First-principles data

Formula	Space group	System	Functional	r_min(Sb–Ge), charge state q = +1 [Å]	off-centre displacement of the Sb atom at charge +1 [Å]	r_min(Sb–Ge), charge state q = 0 [Å]	off-centre displacement of the Sb atom at charge 0 [Å]	r_min(Sb–Ge), charge state q = -1 [Å]	off-centre displacement of the Sb atom at charge -1 [Å]
orthorhombic As1 Ge1 Se1	Pnna	Sb_Se	DD-RSH-CAM	2.68	0.75	2.60	0.39	2.57	0.36